[rev-vdW-DF2] the reaction Ta(NH2)Br3* → Ta(NH)Br3* + H* on N-terminated ε-TaN(10-11) (remark: this method puts whole depositions too far uphill): ΔEr (each adsorbed species calculated separately) = -1.01 eV
[DFT (r2SCAN)] zinc-blende GaAs (space group F-43m), O on As's site, neutral, 1 unpaired electron, O relaxed off the site: interatomic distance from O to each of its 3 nearest Ga among the neighbours of O and of its original site = 2.00 Å, k_stretch(O–Ga) for the 3 nearest Ga neighbouring O or its starting site = 4.2 eV/Å², O–Ga distance (4th nearest Ga among the neighbors of O and of its original site) = 3.02 Å, k_stretch(O–Ga) for the 4th closest Ga to O among those adjacent to it or to its initial site = -0.1 eV/Å²
[PBE0-D3(BJ)//ωB97X-D3(BJ)] gaseous GeCl3(OSiH3), name: trichloro(siloxy)germane (remark: not checked against measurements; the ion is at best metastable): IE_ad = 10.22 eV
[DFT (PBEsol)] anatase TiO2 supercell of 8 formula units with 2 Ga and 2 Sb substituting for Ti, lowest arrangement found, stress-free, space group P2, the ideal anatase cell's axes a ≤ b, single domain at 0 K and fixed strain (remark: the same calculation in r2SCAN+rVV10 missed its lab check): ΔD/(ε0 ΔE) along b between E = ±1 MV/cm = 21.8, field-induced polarization at 1 MV/cm along the b axis, for the stiffer field polarity = 1.84 μC cm⁻², dielectric energy density at 1 MV/cm applied in the less easily polarised sense of the b axis = 0.92 J/cm³, P_ind along b at 1 MV/cm (softer field polarity) = 1.84 μC cm⁻², charged energy density for a b-axis field of 1 MV/cm with the dielectrically softer polarity = 0.93 J/cm³
[HSE06 on r²SCAN+rVV10 geometries] a free-standing (010) film of 6 cation layers cut from polar orthorhombic (Pca21) ZrO2, polar axis c, with 1 × (3 O replaced by 2 N) on each face per 27 Å² cell (remark: this method missed its lab check; the k-mesh can miss a band edge): depth of the bulk valence band maximum below the average of the two surface vacuum levels = 6.63 eV
[optB88-vdW//rev-vdW-DF2] decomposition of surface-bound HCN to surface-bound CH and N on Rh(111) with 2.0 coadsorbed CN per nm², 1.01 nm² cell (remark: the same calculation in rev-vdW-DF2 missed its lab check on clean surfaces' barriers): forward activation barrier from the adsorbed reactant = 0.92 eV, activation energy of the reverse reaction from the separately adsorbed products = 1.55 eV, ΔEa,app (covered − clean), with gas-phase reference states = 0.05 eV
[rev-vdW-DF2] SiCl2N(CH3)2 adsorbed on Co/Si-terminated CoSi2(110): net Bader charge of the adsorbate = -0.22 e, work-function difference between the surface with and without the adsorbate, one adsorbate per 1.21 nm² = -0.30 eV, top harmonic vibrational frequency of the adsorbed species = 3024 cm^-1
[r²SCAN+rVV10//rev-vdW-DF2] the reaction NH3* + O* → NH2* + OH* on Al/Ni-terminated NiAl(110) (remark: not checked against measurements): ΔEr (each adsorbed species calculated separately) = 0.55 eV
[r²SCAN+rVV10 on rev-vdW-DF2 geometries] clean TiO2 anatase (101), ordered monolayer of the carboxylic acid C11H5F17O2 (R-COOH → RCOO* + H*, R = 1H,1H,2H,2H-perfluorodecyl, H* on a surface anion) (remark: this kind of calculation missed its lab check): grafting density σ with minimum energy per molecule (σ = 2.07, 2.58 or 3.45) = 2.07 molecules/nm²
[HSE06 (relaxed in HSE06)] peroxide O-O dimer (self-trapped holes, defect charge +2) in amorphous In-Ga-O (1:2 In:Ga), on atoms within a few Å of an O site at the top of the valence band, originally bonded to In at 2.02 Å, In at 2.08 Å, In at 2.12 Å (remark: a learned potential made the glass; not checked against measurements, and a related check on crystals missed; one site in one model): correlation energy U including structural relaxation = -0.97 eV
[harmonic transition-state theory on RPBE//rev-vdW-DF2] the reaction Mo((CH3)3CN)(NH3)* → Mo((CH3)3CN)* + NH3* on Mo/N-terminated β-Mo2N(001): base-10 logarithm of the forward reaction rate constant in s⁻¹ at 200 °C = 5.9, base-10 logarithm of the forward reaction rate constant in s⁻¹ at 300 °C = 7.2, base-10 logarithm of the forward reaction rate constant in s⁻¹ at 400 °C = 8.1
[LAK on r²SCAN geometries] InAs (space group F-43m), perfect 60° dislocation, Burgers vector 1/2⟨110⟩, line along ⟨110⟩, glide plane (111), core structure: glide set, with a 5/7 ring and a single period, dipole array with cores 21 Å apart (remark: not checked against measurements; the cell has little or no gap, so it may not be converged): total dislocation energy per unit length, core plus elastic, averaged over the As and In cores = 0.768 eV/Å
[r²SCAN-D4//PBE0-D3(BJ)] gas-phase reaction [InEtCl2]2 → 2 InEtCl2: 298 K dissociation enthalpy = 138.7 kJ/mol
[PBE0-D3(BJ)//ωB97X-D3(BJ)] gaseous Fe(CO)3(NH3)⁺, quartet, cation of: amminetricarbonyliron (remark: a ground state's spin is unsure): electronic energy of the S = 1/2 state relative to the S = 3/2 state = 0.11 eV
[HSE06 on r²SCAN geometries] a-Ga-Zn-O (cation ratio Ga:Zn = 5:1), O atom (bonded to 3 Ga; 3.87 Å from the defect) (the lower in coupling of 2 such) at an O vacancy holding two H (charge +2; as one H on metal and a hydroxyl; the missing O was bonded to 3 Ga; nearest metals Ga at 1.8 Å, Ga at 1.9 Å, Ga at 2.2 Å, Ga at 3.4 Å and Ga at 3.7 Å) (remark: such values missed their lab check; a learned potential made the glass): ¹⁷O quadrupolar coupling constant C_Q = 5.57 MHz
[ωB97M-V//PBE0-D3(BJ)] gas-phase reaction In(nBu)Cl2 → InHCl2 + C4H8, C4H8: 1-butene (remark: not checked against measurements): ΔH(298 K) of reaction = 108.4 kJ/mol, ΔG_rxn at 298 K and 1 bar = 61 kJ/mol, ΔG_rxn at 500 K and 1 bar = 25 kJ/mol, ΔG_rxn at 700 K and 1 bar = -11 kJ/mol
[RPBE on r²SCAN geometries] an extra Ir atom in amorphous Pd80Si20, relaxed from the largest voids, mean over sites (remark: the same calculation in r2SCAN missed its lab check; a learned potential made the glass; some hops end in hardly any well; single hops understate the barrier to diffusion): minimum single-hop barrier = 0.97 eV
[B3LYP-D4/C-PCM with 12 explicit outer waters] aqueous [Ge(C2H5O2)(OH)3], tetrahedral, singlet, ligand bound by 1 alcohol O, protonated at alcohol O; ligand, in any protonation state: ethylene glycol: mean bond length from Ge to the ligand's alcohol O = 1.787 Å, average germanium–hydroxide bond distance = 1.768 Å, number of solute–H···OH₂ hydrogen bonds to the outer waters = 4, no. of H-bonds accepted from outer H₂O = 5
[r²SCAN+rVV10] GaMe3 adsorbed on Si(100)-(2×1), with one F on each dimer atom, coverage 0.85 per nm², intact (remark: at best metastable, as a reacted form is lower in r2SCAN+rVV10): shortest bond from adsorbate Ga to surface F = 2.38 Å
[ωB97M-V//ωB97X-D3(BJ)] gaseous MgHEt, name: ethylhydridomagnesium: C 2p character of the orbital vacated on vertical ionization = 62 %, H 1s character of the orbital vacated on vertical ionization = 29 %, contribution from outside the free atoms' occupied shells to the orbital emptied by vertical ionisation = 4 %, RMS radius of the orbital vacated by vertical ionization = 1.9 Å
[r²SCAN+rVV10] Fe adatom on suspended graphene with a V4 vacancy (a C atom plus its three nearest neighbours), where it lands (remark: the spin state depends on the k-mesh): atomic moment of iron by Hirshfeld analysis = 2.48 Bohr magnetons, total magnetic moment = 2 Bohr magnetons
[harmonic transition-state theory on rev-vdW-DF2] reaction Cu(hfac)* + H* → Cu* + Hhfac* on Al-terminated θ-CuAl2(001), Hhfac: hexafluoroacetylacetone (enol), hfac: hexafluoroacetylacetonate (remark: this method missed its lab check on barriers; a lower path, on which other bonds change too, may exist): log10 of the forward rate constant in s⁻¹ at 200 °C, per site at unit coverages = -3.3, log10 of the forward rate constant in s⁻¹ at 300 °C, per site at unit coverages = -0.4, log10 of the forward rate constant in s⁻¹ at 400 °C, per site at unit coverages = 1.6
[r²SCAN-D4//ωB97X-D3(BJ)] gas-phase DEA reaction AsHCl2 + e⁻ → AsHCl + Cl⁻ (remark: not checked against measurements): thermochemical threshold at 0 K = -0.41 eV
[DFT (r2SCAN)] amorphous InGaZnO4, O atom (bonded to 2 In and 1 Ga; to 3 In and 1 Ga without the defect; 3.10 Å from the defect) at an O vacancy holding one H (charge -1; as H on metal; the missing O was bonded to 3 In and 1 Zn; nearest metals In at 2.1 Å, Zn at 2.3 Å, In at 2.5 Å, In at 2.8 Å and Ga at 3.0 Å) (remark: such values missed their lab check; a learned potential made the glass; it may ionize in a larger cell; metals trap two of the electrons, and in HSE06 such forms are almost never as stable as charge +1; includes a lasting rearrangement of the glass): ¹⁷O quadrupolar coupling constant C_Q = 3.81 MHz, EFG tensor asymmetry = 0.66
[HISS + transition-state theory with r²SCAN prefactors] O vacancy in amorphous In–Ga–Zn–O with a cation ratio In:Ga:Zn of 2:3:1, 174-atom sample no. 7 (remark: a learned potential made the glass; not checked against measurements; a lower path may be missing): log D (base 10, D in cm²/s) at 100 °C with EF pinned at the CBM and trapping in the 0 charge state = -23.9, log D (base 10, D in cm²/s) at 200 °C with EF pinned at the CBM and trapping in the 0 charge state = -19.2, log D (base 10, D in cm²/s) at 300 °C with EF pinned at the CBM and trapping in the 0 charge state = -16.2, log D (base 10, D in cm²/s) at 400 °C with EF pinned at the CBM and trapping in the 0 charge state = -14.0
[r²SCAN-D4//PBE0-D3(BJ)] gas-phase reaction InH2(OMe) → InH3 + HCHO (remark: not checked against measurements; the saddle lies below the separated products): ΔH‡ (298 K), one step = 111.9 kJ/mol
[r²SCAN-D4/SMD//B3LYP-D4] Ga(OH)2(H2O)-AsH2 + H2O2 reaction in water (Ga–As bond oxidation, cluster model of GaAs), no further explicit waters, etchant at 1 mol/L, multistep oxidation (remark: this method missed its lab check; includes the metal's uptake of water; the metal may hold too few waters): free energy of the pre-reaction complex with respect to the isolated reactants at 25 °C = 6.3 kJ/mol, Gibbs energy of the first transition state relative to the separated reactants (Ga-O forms, Ga-O breaks and H transfer, 25 °C) = 51.6 kJ/mol, Gibbs free energy of the intermediate (bond intact, new non-water ligand on the metal) relative to the separated reactants at 25 °C = 6.3 kJ/mol, Gibbs energy of the second transition state relative to the separated reactants (Ga-O forms, As-O forms, Ga-As breaks, O-O breaks and 2 H transfers, 25 °C) = 65.5 kJ/mol, relative Gibbs energy of the post-reaction complex (25 °C, separated reactants as zero) = -302.3 kJ/mol
[rev-vdW-DF2//r²SCAN+rVV10] amorphous Ta2O5 with 4.7 OH per nm², reaction EtOH → OEt* + H* (by O-H scission; EtOH = ethanol), 1.27 nm² cell (remark: r2SCAN+rVV10 missed its lab check on barriers; a lower path may exist; one patch of a glass that a learned potential made; the slab has a lower form): energy barrier with respect to the adsorbed state = 0.66 eV, energy of the transition state with respect to the separated reactants = -0.39 eV
[r²SCAN+rVV10] amorphous SiO2 with 4.1 OH/nm², reaction C5H13O2Si* + H* → C3H8 + C2H6O2Si* at a full inhibitor layer of trimethoxy(propyl)silane (bound by Si(nPr)(OMe)3 + H* → SiC5H13O2* + CH4O; 2.8 per nm²), 1.45 nm² cell (remark: one patch of a glass that a learned potential made; the slab has a lower form): qB(reacting O, TS) from Bader charge analysis = -1.55 e, qB(reacting H, TS) from Bader charge analysis = 0.39 e, qB(reacting Si, TS) from Bader charge analysis = 3.25 e, qB(reacting C, TS) from Bader charge analysis = -0.61 e
[rev-vdW-DF2] solid Ru(C14H20Si2) (C14H20Si2 has SMILES C[Si](C)(c1ccc[cH-]1)[Si](C)(C)[c-]1cccc1), molecular crystal, space group P21/c, 4 formula units per primitive cell, hypothetical packing copied from the Os analogue: d_avg(Ru–C) = 2.185 Å, shortest intermolecular C···H distance = 2.58 Å, shortest H···H contact between neighboring molecules = 2.21 Å, shortest C···C contact between neighboring molecules = 3.63 Å, shortest intermolecular Ru···C distance = 4.06 Å
[r²SCAN + T-matrix and Boltzmann transport] zinc-blende indium monophosphide, N_P defect, neutral, 1e20 defects/cm³ (remark: this method missed its lab check): kL (T = 200 K) = 61.0 W/(m K), kL (T = 400 K) = 30.7 W/(m K), kL (T = 600 K) = 19.3 W/(m K)
[DFT (r2SCAN)] an O vacancy near the interface of nitrided SiO2 on the polar faces of 4H-SiC, 4.3 Å into the amorphous SiO2 from interface 2, the C face, (000-1), of 4H-SiC against nitrided SiO2, at a site bonded to 2 Si, Fermi level at the VBM of 4H-SiC, against O2 molecules (remark: one site in one model; not converged with the cell's size; not checked against measurements): E_f (q = +2) = 6.39 eV